Computed values

compound & space group & case & functional & remark & result & experimental value \\
\hline
Al5N2Sb3 & Imm2 & - & hybrid DFT (HSE06) & - & computed bandgap energy 0.0 eV & - \\
hafnium titanium zirconium nitride HfTi$_4$ZrN$_6$ & No. 123 & - & DFT (PBEsol) & - & E$_f$ -1.9 eV atom⁻¹ & - \\
HP-bismuth oxide & - & +0.8% (0001) biaxial strain & GW (G₀W₀@r2SCAN) & - & computed bandgap energy 2.5 eV & unstrained Bi2O3 (P21/c): band gap 2.8 eV (approximate) \\
vanadium gold aluminum carbide V$_4$AuAlC$_2$ & No. 187 & - & PET-OMat-S (machine-learned potential) & - & Voigt–Reuss–Hill shear modulus 96.28 GPa; Hill Young's modulus E$_H$ 242.6 GPa; elastic stiffness constant C$_{11}$ 301.5 GPa; elastic stiffness constant C$_{12}$ 88.51 GPa; elastic stiffness constant C$_{13}$ 111.2 GPa; elastic stiffness constant C$_{33}$ 291.4 GPa & - \\
HfSi$_5$Mo$_2$Ru$_4$ & No. 139 & - & DFT (PBEsol) & - & V/N 13 Å³/atom & - \\
Ti5Ru & Cmmm & +2% uniaxial strain along [100] & DFT (r2SCAN) & - & electronic density of states near the Fermi level (within about 0.2 eV) 1.129 states/eV per atom; strain energy 3.614 meV per atom; applied uniaxial stress (σ > 0 for tension) 3.621 GPa & - \\
Ti-W-Pd compound Ti$_3$WPd$_2$ & No. 65 & - & EAM (force field) & doubtful: it relaxed to a cell whose proportions differ from the given one's by over 8%; without LO-TO splitting & highest phonon wavenumber at q = 0 (without LO–TO splitting) 257 cm^-1 & - \\
aluminum gallium telluride AlGaTe$_5$ & No. 82 & - & r2SCAN+D4 & - & static k value 20 & - \\